crystal & system & functional & remark & result \\
\hline
Ni(001)/Pca2_1-Hf₀.₅Zr₀.₅O₂(001)/Ni(001) junction in short circuit & 8 cation planes thick, ordered alloy, fcc Ni strained to fit the film, abrupt single-domain model, polarization counted from cubic fluorite & PBEsol on r²SCAN+rVV10 geometries & the same calculation in r2SCAN+rVV10 missed its lab check; includes any change in the interface's bonding & change in the electron barrier on polarization switching (pointing away from the electrode minus toward it) -0.16 eV \\
short-circuited Ru(0001)/Hf₀.₅Zr₀.₅O₂(111)/Ru(0001) capacitor with a polar Pca2_1 film & 6 cation planes thick, ordered alloy, hcp Ru strained to fit the film, abrupt single-domain model, polarization counted from cubic fluorite, with Y in place of all the outermost cations and 1/2 O removed for each outermost cation at its top interface, at the bottom electrode & PBEsol on r²SCAN+rVV10 geometries & the same calculation in r2SCAN+rVV10 missed its lab check; includes any change in the interface's bonding & change in the electron barrier on polarization switching (pointing away from the electrode minus toward it) -0.20 eV \\
short-circuited Al(001)/BaTiO₃(001)/Al(001) capacitor with a tetragonal P4mm film & 17 cation planes thick, ending in TiO2, fcc Al strained to fit the film, abrupt single-domain model & r²SCAN+rVV10 & this method missed its lab check; carriers spilled into the film in r2SCAN+rVV10, so barriers and fields reflect a pinned band edge, not the interface; includes any change in the interface's bonding & change in the electron barrier on polarization switching (pointing away from the electrode minus toward it) -0.01 eV; change in the electron barrier on polarization switching (pointing away from the electrode minus toward it, scaled to a thick film) -0.01 eV; effective screening length -0.002 Å \\
Pt(110)/wz-Al₀.₆₇Sc₀.₃₃N(0001)/Pt(110) heterostructure under short-circuit conditions & 8 cation planes thick, ordered alloy with zigzag chains of the rarer cation, fcc Pt strained to fit the film, abrupt single-domain model & LDA on r²SCAN+rVV10 geometries & the same calculation in r2SCAN+rVV10 missed its lab check; the electrode is strained by up to 6.5%; includes any change in the interface's bonding & change in the electron barrier on polarization switching (pointing away from the electrode minus toward it) 0.15 eV \\
short-circuited Ru(0001)/ZrO₂(111)/Ru(0001) capacitor with a polar Pca2_1 film & 6 cation planes thick, hcp Ru strained to fit the film, abrupt single-domain model, polarization counted from cubic fluorite & LDA on r²SCAN+rVV10 geometries & the same calculation in r2SCAN+rVV10 missed its lab check; includes any change in the interface's bonding & change in the electron barrier on polarization switching (pointing away from the electrode minus toward it) -0.20 eV \\
Cu(111)/wz-Al₀.₇₅Sc₀.₂₅N(0001)/Cu(111) heterostructure under short-circuit conditions & 8 cation planes thick, ordered alloy with zigzag chains of the rarer cation, fcc Cu strained to fit the film, abrupt single-domain model & PBEsol with a finer k-mesh on r²SCAN+rVV10 geometries & the same calculation in r2SCAN+rVV10 missed its lab check; includes any change in the interface's bonding & change in the electron barrier on polarization switching (pointing away from the electrode minus toward it) -0.06 eV \\
short-circuited ZrN(111)/Al₀.₇₅Sc₀.₂₅N(0001)/ZrN(111) capacitor with a wurtzite film and Zr-terminated electrodes & 8 cation planes thick, ordered alloy with zigzag chains of the rarer cation, rock-salt ZrN strained to fit the film, abrupt single-domain model & r²SCAN+rVV10 & this method missed its lab check; a band edge is near the Fermi level in r2SCAN+rVV10, so carriers may spill into the film; includes any change in the interface's bonding & change in the electron barrier on polarization switching (pointing away from the electrode minus toward it) -1.21 eV; change in the electron barrier on polarization switching (pointing away from the electrode minus toward it, scaled to a thick film) -1.14 eV; effective screening length -0.043 Å \\
short-circuited TiN(111)/Al₀.₆₇Sc₀.₃₃N(0001)/TiN(111) capacitor with a wurtzite film and Ti-terminated electrodes & 8 cation planes thick, ordered alloy with zigzag chains of the rarer cation, rock-salt TiN strained to fit the film, abrupt single-domain model, with 2/3 N added for each outermost cation at its top interface, at the top electrode & r²SCAN+rVV10 & this method missed its lab check; the electrode is strained by up to 5.6%; an electrode reconstructed; includes any change in the interface's bonding & change in the electron barrier on polarization switching (pointing away from the electrode minus toward it) 0.10 eV; change in the electron barrier on polarization switching (pointing away from the electrode minus toward it, scaled to a thick film) 0.10 eV; effective screening length 0.004 Å \\
shorted metal-ferroelectric-metal structure of Pca2_1 ZrO₂(001) with Hf-terminated HfN(111) as top and bottom electrodes & 8 cation planes thick, rock-salt HfN strained to fit the film, abrupt single-domain model, polarization counted from cubic fluorite & LDA on r²SCAN+rVV10 geometries & the same calculation in r2SCAN+rVV10 missed its lab check; a band edge is near the Fermi level in r2SCAN+rVV10, so carriers may spill into the film; includes any change in the interface's bonding & change in the electron barrier on polarization switching (pointing away from the electrode minus toward it) 0.56 eV \\
a shorted capacitor of polar (Pca21) Hf0.5Zr0.5O2 (001) between Ti-ended TiN(111) electrodes & 8 cation planes thick, ordered alloy, rock-salt TiN strained to fit the film, abrupt single-domain model, polarization counted from cubic fluorite, with 1/6 O added for each outermost cation at its top interface, at the top electrode & RPBE on r²SCAN+rVV10 geometries & the same calculation in r2SCAN+rVV10 missed its lab check; sensitive to spin; includes any change in the interface's bonding & change in the electron barrier on polarization switching (pointing away from the electrode minus toward it) -0.08 eV \\
a shorted capacitor of wurtzite Al0.75Y0.25N (0001) between Nb-ended NbN(111) electrodes & 8 cation planes thick, ordered alloy with zigzag chains of the rarer cation, rock-salt NbN strained to fit the film, abrupt single-domain model & r²SCAN+rVV10 & this method missed its lab check; the electrode is strained by up to 7.4%; an electrode reconstructed; includes any change in the interface's bonding & change in the electron barrier on polarization switching (pointing away from the electrode minus toward it) -0.30 eV; change in the electron barrier on polarization switching (pointing away from the electrode minus toward it, scaled to a thick film) -0.30 eV; effective screening length -0.012 Å \\
short-circuited CoAl(001)/Al₀.₆₇Sc₀.₃₃N(0001)/CoAl(001) capacitor with a wurtzite film and Al-terminated electrodes & 8 cation planes thick, ordered alloy with zigzag chains of the rarer cation, CsCl-type CoAl strained to fit the film, abrupt single-domain model & RPBE on r²SCAN+rVV10 geometries & the same calculation in r2SCAN+rVV10 missed its lab check; sensitive to spin; includes any change in the interface's bonding & change in the electron barrier on polarization switching (pointing away from the electrode minus toward it) -0.82 eV \\
Pt(001)/wz-AlN(0001)/Pt(001) heterostructure under short-circuit conditions & 8 cation planes thick, fcc Pt strained to fit the film, abrupt single-domain model & RPBE on r²SCAN+rVV10 geometries & the same calculation in r2SCAN+rVV10 missed its lab check; includes any change in the interface's bonding & change in the electron barrier on polarization switching (pointing away from the electrode minus toward it) -0.15 eV \\
shorted metal-ferroelectric-metal structure of Pca2_1 HfO₂(001) with Ti-terminated TiN(111) as top and bottom electrodes & 8 cation planes thick, rock-salt TiN strained to fit the film, abrupt single-domain model, polarization counted from cubic fluorite & PBEsol on r²SCAN+rVV10 geometries & the same calculation in r2SCAN+rVV10 missed its lab check; includes any change in the interface's bonding & change in the electron barrier on polarization switching (pointing away from the electrode minus toward it) -0.01 eV \\
(001)-oriented ferroelectric KNbO₃ film (P4mm) sandwiched between short-circuited TiC(001) electrodes & 16 cation planes thick, ending in NbO2 below and KO above, rock-salt TiC strained to fit the film, abrupt single-domain model, at the bottom electrode & spin-polarized r²SCAN+rVV10 on geometries relaxed without spin & the same calculation in r2SCAN+rVV10 missed its lab check; the electrode is strained by up to 8.1%; sensitive to the k-mesh; carriers spilled into the film in r2SCAN+rVV10, so barriers and fields reflect a pinned band edge, not the interface; includes any change in the interface's bonding & change in the electron barrier on polarization switching (pointing away from the electrode minus toward it) 0.58 eV \\
zero-bias (short-circuit) wurtzite AlN(0001) capacitor with two IrO₂-terminated SrIrO₃(001) contacts & 8 cation planes thick, cubic perovskite SrIrO3 strained to fit the film, single domain & RPBE on r²SCAN+rVV10 geometries & the same calculation in r2SCAN+rVV10 missed its lab check; an electrode reconstructed; an interface reacted; includes any change in the interface's bonding & change in the electron barrier on polarization switching (pointing away from the electrode minus toward it) 0.46 eV \\
a shorted capacitor of wurtzite Al0.67Sc0.33N (0001) between B-ended TiB2(0001) electrodes & 8 cation planes thick, ordered alloy with zigzag chains of the rarer cation, AlB2-type TiB2 strained to fit the film, abrupt single-domain model & TASK on r²SCAN+rVV10 geometries & the same calculation in r2SCAN+rVV10 missed its lab check; the electrode is strained by up to 6.8%; an electrode reconstructed; includes any change in the interface's bonding & change in the electron barrier on polarization switching (pointing away from the electrode minus toward it) -1.63 eV \\
a shorted capacitor of wurtzite Al0.67Sc0.33N (0001) between Al-ended IrAl(001) electrodes & 8 cation planes thick, ordered alloy with zigzag chains of the rarer cation, CsCl-type IrAl strained to fit the film, abrupt single-domain model & RPBE on r²SCAN+rVV10 geometries & the same calculation in r2SCAN+rVV10 missed its lab check; the electrode is strained by up to 5.7%; a band edge may be pinned at the Fermi level; includes any change in the interface's bonding & change in the electron barrier on polarization switching (pointing away from the electrode minus toward it) -1.14 eV \\
shorted metal-ferroelectric-metal structure of Pca2_1 HfO₂(001) with B-terminated ZrB₂(0001) as top and bottom electrodes & 8 cation planes thick, AlB2-type ZrB2 strained to fit the film, abrupt single-domain model, polarization counted from cubic fluorite & r²SCAN+rVV10 & this method missed its lab check; includes any change in the interface's bonding & change in the electron barrier on polarization switching (pointing away from the electrode minus toward it) -0.74 eV; change in the electron barrier on polarization switching (pointing away from the electrode minus toward it, scaled to a thick film) -0.61 eV; effective screening length -0.049 Å \\
Ir(111)/Pca2_1-ZrO₂(111)/Ir(111) junction in short circuit & 6 cation planes thick, fcc Ir strained to fit the film, abrupt single-domain model, polarization counted from cubic fluorite & PBEsol on r²SCAN+rVV10 geometries & the same calculation in r2SCAN+rVV10 missed its lab check; includes any change in the interface's bonding & change in the electron barrier on polarization switching (pointing away from the electrode minus toward it) -0.18 eV \\
a shorted capacitor of polar (Pca21) Hf0.5Zr0.5O2 (001) between NiO2-ended LaNiO3(001) electrodes & 8 cation planes thick, ordered alloy, cubic perovskite LaNiO3 strained to fit the film, abrupt single-domain model, polarization counted from cubic fluorite & LDA on r²SCAN+rVV10 geometries & the same calculation in r2SCAN+rVV10 missed its lab check; the electrode is strained by up to 6.2%; an electrode reconstructed; a band edge is near the Fermi level in r2SCAN+rVV10, so carriers may spill into the film; includes any change in the interface's bonding & change in the electron barrier on polarization switching (pointing away from the electrode minus toward it) 0.21 eV \\
short-circuited Mo(110)/Hf₀.₅Zr₀.₅O₂(001)/Mo(110) capacitor with a polar Pca2_1 film & 8 cation planes thick, ordered alloy, at -1% biaxial strain, bcc Mo strained to fit the film, abrupt single-domain model, polarization counted from cubic fluorite & PBEsol on r²SCAN+rVV10 geometries & the same calculation in r2SCAN+rVV10 missed its lab check; includes any change in the interface's bonding & change in the electron barrier on polarization switching (pointing away from the electrode minus toward it) 0.01 eV \\
short-circuited SrRuO₃/BaTiO₃/SrRuO₃ (001) capacitor with a tetragonal P4mm film and RuO₂-terminated electrodes & 17 cation planes thick, ending in BaO, at -3% biaxial strain, cubic perovskite SrRuO3 strained to fit the film, abrupt single-domain model & TASK on r²SCAN+rVV10 geometries & the same calculation in r2SCAN+rVV10 missed its lab check; sensitive to the k-mesh; sensitive to spin; carriers spilled into the film in r2SCAN+rVV10, so barriers and fields reflect a pinned band edge, not the interface; includes any change in the interface's bonding & change in the electron barrier on polarization switching (pointing away from the electrode minus toward it) 1.58 eV \\
polar o-phase (Pca21) Hf₀.₅Zr₀.₅O₂(001) with RhAl(110) top and bottom contacts shorted together & 8 cation planes thick, ordered alloy, CsCl-type RhAl strained to fit the film, abrupt single-domain model, polarization counted from cubic fluorite & PBEsol on r²SCAN+rVV10 geometries & the same calculation in r2SCAN+rVV10 missed its lab check; includes any change in the interface's bonding & change in the electron barrier on polarization switching (pointing away from the electrode minus toward it) -0.37 eV \\